formula, symmetry, system, functional, remark, result
BaTb2ZnO5, Pnma, -, r²SCAN, -, Ba-projected mean phonon frequency 97 1/cm; Tb-projected mean phonon frequency 148 1/cm; Zn-projected mean phonon frequency 197 1/cm; O-projected mean phonon frequency 373 1/cm
scheelite-type MoEuO4, -, -, r²SCAN, -, enthalpy of formation -2.77 eV atom⁻¹
MgB4 (magnesium boride), "Pnma, No. 62", conduction electrons, PBEsol on HSE06 bands, The mobility isn't shown to be converged with the carriers' mesh of wavevectors; The power factor isn't converged with the carriers' mesh of wavevectors, band-edge effective density of states at T = 300 K 5.9 ×10¹⁹ per cm³; modeled Seebeck coefficient at a carrier concentration of 1 × 10¹⁸ cm⁻³ and 300 K -520 μV/K; modeled maximum power factor at 300 K 23 μW/(cm K²); electronic dielectric constant 10.8; εs 22.0; ħω_max 141 meV
ZnLaSbO, "P4/nmm, No. 129", at 300 K, r²SCAN, -, κ_lat (a axis) 4.8 W/m-K; b-axis lattice thermal conductivity 4.8 W/m-K; κ_lat (c axis) 1.4 W/m-K